DFT results

Compound, Space group, Case, Functional, HSE06+SOC band gap of the bands used [eV]
Sn5TeS4, Cmc21, "temperature: 600, bands: hse06, carriers: holes, doping: 19", r2SCAN's bands fitted to HSE06's (with spin-orbit coupling), 1.07
BaPd₂O₃, "I4₁/amd, tetragonal", "temperature: 900, bands: hse06, carriers: electrons, doping: 19", r2SCAN's bands fitted to HSE06's (with spin-orbit coupling), 2.75
NaInSb₂, "P4̄2₁m, tetragonal", "temperature: 600, bands: hse06, carriers: electrons, doping: 19", r2SCAN's bands fitted to HSE06's (with spin-orbit coupling), 0.53
Ge₂Si₂IBr, "P3m1, trigonal", "temperature: 300, bands: hse06, carriers: electrons, doping: 19", r2SCAN's bands fitted to HSE06's (with spin-orbit coupling), 1.05
CuGa₃As₂Te₂, "P4̄m2, tetragonal", -, r2SCAN's bands fitted to HSE06's (with spin-orbit coupling), 0.80
AgAuSiSe₃, "Cc, monoclinic", "temperature: 600, bands: hse06, carriers: electrons, doping: 19", r2SCAN's bands fitted to HSE06's (with spin-orbit coupling), 2.24
ZnSb₂, "P4₁2₁2, tetragonal", "temperature: 900, bands: hse06, carriers: electrons, doping: 19", r2SCAN's bands fitted to HSE06's (with spin-orbit coupling), 1.29
RbGe₃As₃, "Pnma, orthorhombic", "temperature: 300, bands: hse06, carriers: holes, doping: 19", r2SCAN's bands fitted to HSE06's (with spin-orbit coupling), 1.76
CdZnSb₂, "Pca2₁, orthorhombic", -, r2SCAN's bands fitted to HSE06's (with spin-orbit coupling), 0.56
monoclinic GaTe, -, -, r2SCAN's bands fitted to HSE06's (with spin-orbit coupling), 1.61
AuS, "C2/m, monoclinic", "temperature: 600, bands: hse06, carriers: holes, doping: 19", r2SCAN's bands fitted to HSE06's (with spin-orbit coupling), 0.99
NaCu₃O₂, "Ibam, orthorhombic", "temperature: 900, bands: hse06, carriers: electrons, doping: 19", r2SCAN's bands fitted to HSE06's (with spin-orbit coupling), 2.23